{"compound": "Ni0.25Co0.75TiO3", "space_group": "R-3, No. 148", "system": "random substitutional alloy", "method": "r²SCAN+U", "mean absolute spin magnetic moment within Co atomic spheres [μB]": 2.58, "mean absolute spin magnetic moment within Ni atomic spheres [μB]": 1.70}